DFT results

Q: What does ωB97M-V//ωB97X-D3(BJ) give for the gas-phase dissociation Si(OH)(OEt)3 → Si(OH)(OEt)2 + OEt (remark: not checked against measurements; a structure keeps a stray imaginary mode)?
A: The bond dissociation energy at 0 K is 5.35 eV.

Q: What does PBE0-D3(BJ)//ωB97X-D3(BJ) give for the gas-phase dissociation GeHMe2 → GeMe2 + H (remark: not checked against measurements; a structure keeps a stray imaginary mode)?
A: The bond dissociation energy at 0 K is 2.31 eV.

Task: estimate the r2SCAN-D4//ωB97X-D3(BJ) result for NbF4Cl → NbF3Cl + F (gas phase) (remark: not checked against measurements).
Answer: bond dissociation energy at 0 K 5.36 eV

Q: What does CCSD(T)//ωB97X-D3(BJ) give for the loss of CO from MnBr(CO) to give MnBr in the gas phase (remark: not checked against measurements; spin-contaminated)?
A: The bond dissociation energy at 0 K is 0.38 eV.